[DFT-PBEsol] TiN(111) with a full next-N-site layer of O, one in three of them bearing H, band of the Mo-O stretch of O bonded to Mo and three Ti (mixed with the symmetric Ti-O stretch of O bonded to Mo and three Ti; one mode per cell) at the reacting site after the step O-H* + MoO2Cl2 → O-MoO2Cl* + HCl, 0.9 nm² supercell (remark: an idealized termination; the product may have lower forms): mean length of the stretching bonds = 1.900 Å
[r2SCAN+rVV10] α-cristobalite SiO2(101) with 4.9 single silanols per nm², band of the symmetric Mo-Cl stretch of Cl bonded to Mo (one mode per cell) at the reacting site before the step O-MoCl4* + SiH4 → O-MoHCl3* + SiH3Cl (earlier: MoCl5 binds at O-H and loses Cl as HCl), 1.6 nm² cell: mean length of the stretching bonds = 2.255 Å, Cartesian force constant between the bond's two atoms (along the bond) = 13.9 eV/Å²
[r2SCAN+rVV10] hydroxylated (-111)-oriented monoclinic HfO2 surface with 2.3 × 10¹⁴ terminal and 2.3 × 10¹⁴ bridging OH per cm², band of the O-H stretch of hydrogen-bonded OH bonded to two Hf (the 2nd highest in wavenumber of 3 such; one mode per cell) at the reacting site after the step O-H* + TaCl5 → O-TaCl4* + HCl, 1.3 nm² supercell (remark: the product may have lower forms): mean length of the stretching bonds = 0.986 Å, Cartesian force constant between the bond's two atoms (along the bond) = 38.2 eV/Å², hydrogen-bond length from H to O = 1.83 Å
[r2SCAN+rVV10] GaN(10-10) with 1 ML NH2 atop surface Ga and 1 ML H atop surface N (one per site), band of the Ga-N stretch of NH2 bonded to Ga (4 modes per cell) at the reacting site before the step N-H* + HfCl4 → N-HfCl3* + HCl, 1.0 nm² supercell: mean length of the stretching bonds = 1.892 Å, Cartesian force constant between the bond's two atoms (along the bond) = 13.5 eV/Å²
[rev-vdW-DF2] InGaZnO4 (amorphous, surface OH: 6.9 nm⁻²), band of the O-H stretch of hydrogen-bonded OH bonded to Hf and In (one mode per cell) at the reacting site before the step O-H* + O-HfCl3* → (O)2HfCl2* + HCl (earlier: HfCl4 binds at O-H and loses Cl as HCl), 1.2 nm² supercell (remark: one small patch, and a learned potential made the glass): mean length of the stretching bonds = 1.013 Å
[r2SCAN+rVV10] β-Si3N4(0001) with NH2 and NH coverages of 6.0 and 6.0 nm⁻², band of the Hf-N stretch of NH2 bonded to Hf (the lower in wavenumber of 2 such; one mode per cell) at the reacting site before the step N-HfCl(NH2)2* + NH3 → N-Hf(NH2)3* + HCl (earlier: HfCl4 binds at N-H and loses Cl as HCl, then NH3 replaces the grafted group's Cl with NH2, releasing HCl (twice)), 1.5 nm² supercell: mean length of the stretching bonds = 2.133 Å, Cartesian force constant between the bond's two atoms (along the bond) = 10.2 eV/Å²
[r2SCAN+rVV10] OH-terminated α-Al2O3(0001) with 15.3 bridging OH nm⁻², band of the C-C stretch of CH3 bonded to C (one mode per cell) at the reacting site after the step O-SiMe3* + ZnEt2 → O-ZnEt* + SiMe3Et (earlier: SiMe3(NMe2) binds at O-H and loses NMe2 as HNMe2), 1.4 nm² supercell (remark: the product may have lower forms): mean length of the stretching bonds = 1.533 Å, Cartesian force constant between the bond's two atoms (along the bond) = 17.6 eV/Å², share of the named motion in the band = 79 %
[r2SCAN+rVV10] Ge(100)-(2×1), with one H on each dimer atom, band of the antisymmetric Si-C stretch of CH3 bonded to Si (mixed with the rock of CH3 bonded to Si; 2 modes per cell) at the reacting site after the step Ge-H* + SiMe3(NMe2) → Ge-SiMe3* + HNMe2, 1.3 nm² cell (remark: the product may have lower forms): mean length of the stretching bonds = 1.871 Å, Cartesian force constant between the bond's two atoms (along the bond) = 14.3 eV/Å², share of the named motion in the band = 50 %